[r2SCAN+rVV10] TiCoAl₂ (112̄0) (R3̄m), slab thickness = 6.9 Å: work function = 3.88 eV
[SOGGA11] cubic Laves phase YCo₂ (Fd3̄m), Lu_Y, substitution level 1/8: D(E) averaged from about 0.4 eV below to about 0.4 eV above E_F = 1.360 states/eV per atom, spin polarisation in the vicinity of the Fermi level = -49.93 %, total spin moment m_s of the cell = 14.86 μB, largest single-site spin moment (m_max) = 1.088 μB